1. CdIn2SiO6 (R3), +4.5% uniaxial strain along [0001]: PBEsol cell volume per atom 11.5 Å^3/atom
2. orthorhombic Ir3Fe3Pd (#63): MACE-MPA-0 (machine-learned potential) cell volume per atom 13.8 Å^3/atom
3. cubic LaSn2TaO6 (#225): r2SCAN cell volume per atom 15.9 Å^3/atom
4. Zr2Co2Ni (Immm), -1.6% biaxial strain in the (001) plane: r2SCAN cell volume per atom 14.7 Å^3/atom